RhZr2 (I4/mmm) / r2SCAN / mass density 8.20 g cm⁻³ / formation energy with respect to competing phases -3 meV atom⁻¹ / cohesion energy 6.20 eV/atom / electronic DOS g(E_F) 0.73 per eV per atom